Calculated properties

| compound | method | remark | dTS(ad–Cu), shortest, lowest-barrier hop [angstrom] | vertical distance above the clean surface's outermost atom at the saddle of the minimum-barrier hop [angstrom] | Bader charge in the transition state (TS) of the easiest hop [e] | unsigned Hirshfeld spin moment of the adatom in the transition state for the easiest hop [Bohr magnetons] |
|---|---|---|---|---|---|---|
| a single Cu adatom on Cu(111) with Si in a quarter of its top layer | r2SCAN+rVV10 | the added element's arrangement is assumed | 2.30 | 1.81 | 0.09 | 0.00 |